{"compound": "monoclinic MoPtS4", "space_group": "C2/m", "method": "DFT (LDA)", "calculated E_gap [eV]": 0.00}
{"compound": "trigonal AlGaN2", "space_group": "P3m1", "method": "DFT (r2SCAN)", "calculated E_gap [eV]": 2.88}
{"compound": "hexagonal Br3CaCs", "space_group": "P63/mmc", "method": "HSE06@PBE", "calculated E_gap [eV]": 5.64}
{"compound": "monoclinic Al2In4P5Sb", "space_group": "Pm", "system": "[001] axis strained uniaxially by -1.5%", "method": "DFT (PBEsol)", "calculated E_gap [eV]": 0.35}